DFT results

SevenNet-l3i5 (machine-learned potential) predicts that LaYNb2O8 (I-4, No. 82) (remark: doubtful: the cell and its end members may not have kept one structure) has an energy of mixing from LaNbO4 and YNbO4 in the I41/a structure of 10.03 meV/atom.